Simulation summary

## ZnCd2Se3 (Imm2, no. 44)
r2SCAN+rVV10 results
thermal expansion coefficient along the a axis at 300 K: 5.4 10⁻⁶/K
b-axis CTE at 300 K: 4.2 10⁻⁶/K
axial thermal expansivity α_c at 300 K: 5.1 10⁻⁶/K

## Ba3Nb2O7 (I4/mmm)
r²SCAN results
thermal expansion coefficient along the a axis at 300 K: 8.6 10⁻⁶/K
b-axis CTE at 300 K: 8.6 10⁻⁶/K
axial thermal expansivity α_c at 300 K: 8.8 10⁻⁶/K

## Ir2CaGe2 (I4/mmm, no. 139)
r²SCAN results
thermal expansion coefficient along the a axis at 300 K: 7.1 10⁻⁶/K
b-axis CTE at 300 K: 7.1 10⁻⁶/K
axial thermal expansivity α_c at 300 K: 14.3 10⁻⁶/K

## Al6Ge5 (R-3c, no. 167)
r²SCAN results
thermal expansion coefficient along the a axis at 300 K: 8.7 10⁻⁶/K
b-axis CTE at 300 K: 8.7 10⁻⁶/K
axial thermal expansivity α_c at 300 K: 8.4 10⁻⁶/K

## Al2Ti5C3 MAX phase
r²SCAN results
thermal expansion coefficient along the a axis at 300 K: 6.8 10⁻⁶/K
b-axis CTE at 300 K: 6.8 10⁻⁶/K
axial thermal expansivity α_c at 300 K: 6.2 10⁻⁶/K

## tetragonal molybdenum digermanide
r²SCAN results
thermal expansion coefficient along the a axis at 300 K: 8.2 10⁻⁶/K
b-axis CTE at 300 K: 8.2 10⁻⁶/K
axial thermal expansivity α_c at 300 K: 11.8 10⁻⁶/K

## Sr3Al2N4 (Pnna)
r²SCAN results
thermal expansion coefficient along the a axis at 300 K: 6.9 10⁻⁶/K
b-axis CTE at 300 K: 6.6 10⁻⁶/K
axial thermal expansivity α_c at 300 K: 13.9 10⁻⁶/K